Calculated properties

In$_{2}$BrCl (Pmmm, No. 47), periodic 3/3 multilayer | HSE | volume 36 Å³/atom
CoRuNiAl (P4/nmm, No. 129), periodic 1/1 multilayer | SevenNet-0 (machine-learned potential) | volume 12 Å³/atom
3R-TaS$_{2}$ | r2SCAN+D3(BJ) | density of states within about 0.4 eV of the Fermi level 0.610 states/eV per atom
PtAlIn (P4/nmm, No. 129), periodic 1/1 multilayer | MS-B86bl | volume 19 Å³/atom
MgCo2In (P4/mmm) | LAK | density of states within about 0.4 eV of the Fermi level 0.591 states/eV per atom
CuAgIn$_{2}$Te$_{4}$ (Pm, No. 6), periodic 1/1 multilayer | PET-OMat-S (machine-learned potential) | shear modulus (Hill average) 13.15 GPa | Young's modulus (Hill average) 35.32 GPa | highest zone-centre vibration of the computed cell 173.9 cm⁻¹ | Poisson's ratio (Hill average) 0.343 | longitudinal speed of sound in a polycrystal 3.113 km/s | transverse speed of sound in a polycrystal 1.521 km/s
HfScRu (Pmma), 2 + 2 superlattice | GGA-PBEsol | density of states within about 0.4 eV of the Fermi level 0.802 states/eV per atom
Zn2Hg4TeSSe4 (No. 8), (2+2) SL | MACE-MPA-0 (machine-learned potential) | formation energy -0.3 eV/atom